Er replacing Mo in 2H-MoTe2 was studied in r2SCAN+rVV10, where its nearest-neighbor Er-Te distance (charge state 0) equals 2.89 angstrom, its magnitude of the Er displacement from its lattice site for defect charge 0 equals 0.03 angstrom, its nearest-neighbor Er-Te distance (charge state -2) equals 2.89 angstrom, its magnitude of the Er displacement from its lattice site for defect charge -2 equals 0.07 angstrom, its nearest-neighbor Er-Te distance (charge state -3) equals 2.88 angstrom and its magnitude of the Er displacement from its lattice site for defect charge -3 equals 0.00 angstrom.